Computed values

Formula, Case, Functional, Remark, Result
Ruddlesden-Popper Ba3Zr2O7, "(001) film at +2% biaxial strain, space group Cmcm", r²SCAN+rVV10, not checked against measurements, average bond length dav of Ba 2.909 Å; minimum bond length around Ba 2.603 Å; effective coordination number of Ba 9.5; maximum deviation of barium from its ideal crystallographic position 0.04 Å; average bond length dav of Zr 2.119 Å; minimum bond length around Zr 2.070 Å
"SrTiO3 (perovskite, 8 f.u. cell, 2 Ba in place of Sr)", "Cm (No. 8), one SQS, σij = 0", r²SCAN+rVV10, not checked against measurements, average bond length dav of Ba 2.814 Å; minimum bond length around Ba 2.778 Å; effective coordination number of Ba 12.0; maximum deviation of barium from its ideal crystallographic position 0.05 Å; average bond length dav of Sr 2.757 Å; minimum bond length around Sr 2.674 Å
perovskite BaZrO3, "(001) film at +1% biaxial strain, space group Fmmm", r²SCAN+rVV10, not checked against measurements; its symmetry isn't settled, average bond length dav of Ba 2.974 Å; minimum bond length around Ba 2.909 Å; effective coordination number of Ba 11.9; maximum deviation of barium from its ideal crystallographic position 0.00 Å; average bond length dav of Zr 2.108 Å; minimum bond length around Zr 2.088 Å
perovskite BaTiO3 supercell of 8 formula units with 2 Ti replaced by Ga and 1 O removed, "lowest-energy arrangement identified, zero stress, space group P4mm", r²SCAN+rVV10, not checked against measurements, average bond length dav of Ba 2.823 Å; minimum bond length around Ba 2.759 Å; effective coordination number of Ba 11.4; maximum deviation of barium from its ideal crystallographic position 0.08 Å; average bond length dav of Ti 1.960 Å; minimum bond length around Ti 1.828 Å
"SrTiO3 (perovskite, 4 f.u. cell, 3 Ba in place of Sr)", "lowest arrangement found, (001) film clamped to the lattice of LaNiO3, space group P4mm", r²SCAN+rVV10, not checked against measurements; for one orientation of the dopants, average bond length dav of Ba 2.783 Å; minimum bond length around Ba 2.700 Å; effective coordination number of Ba 11.0; maximum deviation of barium from its ideal crystallographic position 0.23 Å; average bond length dav of Sr 2.715 Å; minimum bond length around Sr 2.620 Å
perovskite SrTiO3 with 3 Ba for Sr in 4 formula units, "lowest arrangement found, (110) film at +2% biaxial strain, space group Pm", r²SCAN+rVV10, not checked against measurements; for one orientation of the dopants, average bond length dav of Ba 2.843 Å; minimum bond length around Ba 2.753 Å; effective coordination number of Ba 11.8; maximum deviation of barium from its ideal crystallographic position 0.12 Å; average bond length dav of Sr 2.799 Å; minimum bond length around Sr 2.670 Å